Calculated properties

crystal & symmetry & system & method & result \\
\hline
PtLaBN & P4/nmm & - & DFT-HSE06 & density of electronic states g(E) within roughly 0.2 eV on either side of the Fermi level 0.231 states/eV per atom \\
SnZnCu$_2$Se$_3$Te & Cm & (001) plane strained biaxially by -2.4% & DFT-PBEsol & density of electronic states g(E) within roughly 0.2 eV on either side of the Fermi level 0.083 states/eV per atom; E(ε) − E(0) 6.076 meV atom⁻¹; ⟨σ$_∥$⟩ (tension positive) -1.726 GPa \\
Nb$_5$Zr$_2$ & R$\bar{3}$m & - & AM05 & density of electronic states g(E) within roughly 0.2 eV on either side of the Fermi level 1.698 states/eV per atom \\
AgAu$_5$ & Cmmm & - & DFT-r2SCAN & density of electronic states g(E) within roughly 0.2 eV on either side of the Fermi level 0.269 states/eV per atom \\
GeSbTe$_3$ & R3m & under uniaxial strain of -1.6% in the [1$\bar{1}$00] direction & optB88-vdW & density of electronic states g(E) within roughly 0.2 eV on either side of the Fermi level 0.567 states/eV per atom; E(ε) − E(0) 0.911 meV atom⁻¹; longitudinal stress in uniaxial tension (+) or compression (−) -0.574 GPa \\
PtGe & P213 & - & DFT-HSE06 & density of electronic states g(E) within roughly 0.2 eV on either side of the Fermi level 0.263 states/eV per atom \\
ordered Zr$_4$Al$_{0.5}$Ga$_{0.5}$ & P4/m & - & DFT-PBEsol & density of electronic states g(E) within roughly 0.2 eV on either side of the Fermi level 1.217 states/eV per atom \\
Sc3Ru2Pt & P4/mmm & - & DFT-HSE06 & density of electronic states g(E) within roughly 0.2 eV on either side of the Fermi level 0.348 states/eV per atom \\
ordered W$_{0.8}$Mo$_{0.2}$N & P$\bar{6}$m2 & - & DFT (LDA) & density of electronic states g(E) within roughly 0.2 eV on either side of the Fermi level 0.540 states/eV per atom \\
Fe$_3$Mn$_2$ & Fmmm & at p = 12 GPa & AM05 & density of electronic states g(E) within roughly 0.2 eV on either side of the Fermi level 1.329 states/eV per atom; spin polarization near the Fermi level 41.08 %; max. atomic spin moment m$_s$ 2.114 Bohr magnetons \\
L12 Rh$_3$V & - & under uniaxial strain of -1.5% in the [111] direction & DFT-HSE06 & density of electronic states g(E) within roughly 0.2 eV on either side of the Fermi level 0.383 states/eV per atom; average v$_F$ 6.526 10⁵ m/s; E(ε) − E(0) 5.126 meV atom⁻¹; longitudinal stress in uniaxial tension (+) or compression (−) -8.381 GPa \\
HgPb$_4$S$_3$Se$_2$ & I4mm & - & DFT (LDA) & density of electronic states g(E) within roughly 0.2 eV on either side of the Fermi level 0.184 states/eV per atom \\
Cu$_2$Nb & I4/mmm & using the NbNi$_2$ cell parameters & DFT (LDA) & density of electronic states g(E) within roughly 0.2 eV on either side of the Fermi level 0.639 states/eV per atom; average v$_F$ 3.829 10⁵ m/s \\
Pd2CuSn4 & R-3m & +5.4% shear strain between [0001] and [1-100] & HSEsol & density of electronic states g(E) within roughly 0.2 eV on either side of the Fermi level 0.285 states/eV per atom; E(ε) − E(0) 8.737 meV atom⁻¹; shear stress σ$_s$ 2.397 GPa \\
CrTaC & P3m1 & (11$\bar{2}$0) plane strained biaxially by +0.75% & DFT-PBEsol & density of electronic states g(E) within roughly 0.2 eV on either side of the Fermi level 0.442 states/eV per atom; average v$_F$ 3.908 10⁵ m/s; E(ε) − E(0) 2.273 meV atom⁻¹; ⟨σ$_∥$⟩ (tension positive) 4.080 GPa \\
In$_3$Ni$_2$ & P$\bar{3}$m1 & - & WC & density of electronic states g(E) within roughly 0.2 eV on either side of the Fermi level 0.331 states/eV per atom \\